Computed values

1. hexagonal La(0001) contact to PbO(100): r2SCAN+rVV10 with HSE06 band edges (remark: this method failed a lab check: a barrier's change between two metals on one substrate) n-type Schottky barrier 0.07 eV, p-type Schottky barrier 2.83 eV
2. Ca2Ge(100) deposited on Na2PtO2(001): r2SCAN+rVV10 with HSE06 band edges valence band lineup (Ca2Ge measured from Na2PtO2) 2.65 eV, conduction band lineup (Ca2Ge measured from Na2PtO2) 0.16 eV
3. CuCl(110) deposited on CuGaS2(110): r2SCAN+rVV10 (remark: this method missed its lab check) valence band lineup (CuCl measured from CuGaS2) 0.39 eV, conduction band lineup (CuCl measured from CuGaS2) -0.01 eV
4. ZrRh3/AlGaN2(0001) interface: r2SCAN γ_int 0.91 J/m²
5. a-HfO2/largely disordered Os3Ca interface, with 4.5 interfacial O atoms per nm²: r2SCAN with HSE06 band edges (remark: a learned potential made the glass; doubtful) p-type Schottky barrier 4.015 eV
6. Fm-3m PtSn2(111) on R3m InSe(0001): r2SCAN+rVV10 (remark: this method failed a lab check: work of separation) interface separation energy 0.31 J/m²
7. Pca21 HfO2(210) on Cmc21 Zn2PN3(100): r2SCAN+rVV10 interface separation energy 1.95 J/m², shortest interatomic distance across the interface 1.94 Å, interface dipole potential step ΔV -0.08 eV
8. Pd2Si/ZnTe(001) interface: r2SCAN with HSE06 band edges (remark: this method failed a lab check: a barrier's change between two contacts on one III–V crystal; this method failed a lab check: a barrier's change between two nitrides or other such compounds on Si or Ge) n-type Schottky barrier 1.09 eV, p-type Schottky barrier 0.86 eV
9. ErSi/In2AsP(001) interface: r2SCAN γ_int -0.08 J/m²
10. P63cm GdInO3(10-10) on Fddd BaAu2P4(011): r2SCAN+rVV10 with HSE06 band edges (remark: 4f levels left out) valence band lineup (GdInO3 measured from BaAu2P4) -2.73 eV, conduction band lineup (GdInO3 measured from BaAu2P4) 0.04 eV
11. BiF3(010) deposited on cubic GaN(100): r2SCAN+rVV10 with HSE06 band edges valence band lineup (BiF3 measured from GaN) -1.72 eV
12. tetragonal GeO2(110) deposited on LaLuO3(001): r2SCAN+rVV10 with HSE06 band edges valence band lineup (GeO2 measured from LaLuO3) -0.77 eV, conduction band lineup (GeO2 measured from LaLuO3) -3.58 eV
13. Pm-3m LaAlO3(110) on Fd-3m Ca2Nb2O7(110): r2SCAN+rVV10 interface separation energy 0.95 J/m², shortest interatomic distance across the interface 1.97 Å, interface dipole potential step ΔV 0.99 eV
14. AlGaAs2(100) [zincblende (110)] deposited on AlInAs2(112) [zincblende (110)], coincidence cell 3: HSE06 (remark: not checked against measurements) valence band lineup (AlGaAs2 measured from AlInAs2) -0.17 eV, conduction band lineup (AlGaAs2 measured from AlInAs2) 0.18 eV
15. FePd(001) deposited on hexagonal GaN(11-20): r2SCAN+rVV10 shortest interatomic distance across the interface 1.98 Å, interface dipole potential step ΔV 0.23 eV
16. interface between a-Ga0.9Sn0.1O1.55 and 4H-SiC: r2SCAN with hybrid band edges (remark: a learned potential made the glass; this method failed a lab check: barrier for electrons) ΔE_c (Ga0.9Sn0.1O1.55 relative to 4H-SiC) -1.322 eV